First-principles data

LuAgBr4 in P2/c was studied in r2SCAN+rVV10, where its density equals 5.69 g cm⁻³, its decomposition energy ΔE_d (compound minus competing phases) equals 30 meV/atom and its cohesive energy (E_coh) equals 3.77 eV per atom.
Li2(HF2)F in R-3m was studied in GGA-PBE, where its density equals 2.31 g cm⁻³ and its cohesive energy (E_coh) equals 4.02 eV per atom.
InIr3S6 in Pc (start: r²SCAN) was studied in G0W0@r2SCAN, where its lowest direct r2SCAN+G0W0 bandgap equals 1.58 eV and its minimum direct gap minus fundamental gap from G0W0 on top of r2SCAN equals 0.06 eV.
K2TlCl3 in Cmmm was studied in HSE06 hybrid DFT, where its computed band gap E_g equals 4.6 eV.